Calculations on the band of the rock of SnH3 bonded to Ge (2 modes per cell) at the reacting site after the step SnH4(g) → SnH3* + H* (at the two atoms of one dimer (bare Ge and bare Ge)) on Si(001)-(2×1) surface terminated with hydrogen except at the reaction site (2.4 nm² surface cell) with DFT (PBEsol) (remark: not checked against measurements; the product may have lower forms) yield an infrared intensity (per cell, field normal to the surface) of 1.8 km/mol.
With rev-vdW-DF2, we obtain for the band of the O-H stretch of OH bonded to Si (3 modes per cell) at the reacting site before the step O-H* + HfBr4 → O-HfBr3* + HBr on α-cristobalite SiO2(101) surface with 4.9 single silanol groups per nm² (1.6 nm² surface cell) (remark: not checked against measurements) an infrared intensity (per cell, field normal to the surface) of 8.3 km/mol.